Computed values

Crystal & Space group & System & Theory & Remark & Result \\
\hline
SiO$_2$(0001) (α-quartz, bare, siloxane termination) & - & reaction H2S → SH* + H* (dissociative adsorption), simulation box cross-sectional area: 1.44 nm2 & r2SCAN+rVV10 & the saddle covers only part of the step; the saddle may be that of another motion; charges from the smooth valence density & net Bader charge of the reacting Si at the TS 3.15 e; net Bader charge of the reacting O at the TS -1.53 e; net Bader charge of the reacting S at the TS -0.65 e; net Bader charge of the reacting H at the TS 0.69 e \\
Al$_3$Ru$_2$ & I4/mmm, #139 & point defect Cl$_{\mathrm{i}}$, Cl$_2$ partial pressure of 1 bar, provided no compound precipitates & r2SCAN+rVV10 on rescaled r2SCAN geometries & not checked against measurements & log10 of the chlorine solubility (atoms per host atom) at 100 °C -61.0; log10 of the chlorine solubility (atoms per host atom) at 400 °C -36.2; log10 of the chlorine solubility (atoms per host atom) at 800 °C -24.7 \\
the reaction HCOOH* → HCOO* + H* on Rh(111) precovered with 6.0 Cl per nm² & - & 1.01 nm² cell & optB88-vdW//rev-vdW-DF2 & not checked against measurements & reaction energy with each species adsorbed separately -0.16 eV \\
In-Zn-O in the amorphous phase (In:Zn at. ratio 1:3) & - & Zn atom (neighbours O at 2.00, 2.01, 2.05 and 2.08 Å; H at 1.68 Å; nearest metal Zn at 2.80 Å; 1.68 Å from the defect) at interstitial H (charge 0; as H on metal; nearest metals Zn at 1.7 Å, Zn at 2.0 Å, Zn at 2.2 Å, Zn at 2.7 Å and Zn at 2.8 Å) & r²SCAN & a learned potential made the glass; the structure isn't a minimum in HSE06; this form is never the stable one in HSE06 & N$_s$↑ − N$_s$↓ in the atom's PAW sphere 0.000 electrons; α minus β p-electron population in the atom's PAW sphere 0.014 electrons; atomic d spin population ρ$_d$ within the PAW radius 0.063 electrons \\